{"formula": "amorphous Hf15.1Zr13.1Y6.2O65.6", "xc": "r²SCAN+rVV10", "remark": "a learned potential made the glass; this method failed its lab check; its conductivities tend to be low", "Allen-Feldman thermal conductivity at 300 K [W/(m K)]": 0.905, "thermal diffusivity at 300 K [mm²/s]": 0.360}
{"formula": "amorphous germanium-silicon-selenium (44 at.% Ge, 22 at.% Si and 34 at.% Se)", "xc": "r²SCAN+rVV10", "remark": "a learned potential made the glass; this method failed its lab check; its conductivities tend to be low", "Allen-Feldman thermal conductivity at 300 K [W/(m K)]": 0.250, "thermal diffusivity at 300 K [mm²/s]": 0.163}
{"formula": "amorphous Si17Te83", "xc": "r²SCAN+rVV10", "remark": "a learned potential made the glass; this method failed its lab check; its conductivities tend to be low", "Allen-Feldman thermal conductivity at 300 K [W/(m K)]": 0.116, "thermal diffusivity at 300 K [mm²/s]": 0.107}
{"formula": "amorphous Si34.4Ba6.1O28.6N30.9", "xc": "r²SCAN+rVV10", "remark": "a learned potential made the glass; this method failed its lab check; its conductivities tend to be low", "Allen-Feldman thermal conductivity at 300 K [W/(m K)]": 0.812, "thermal diffusivity at 300 K [mm²/s]": 0.457}